Calculated properties

Ga3AlP2Sb2 in #38
functional: DFT-r2SCAN
computed minimum direct band gap: 0.571 eV